First-principles data

compound; symmetry; case; functional; electron affinity (EA) [eV]
InTe; P6_3/mmc; 2D slab, 2 layers; HSE06@PBE; 3.87
(001) OsSe2 surface; Pa-3; 8.9 Å film; PW91; 4.52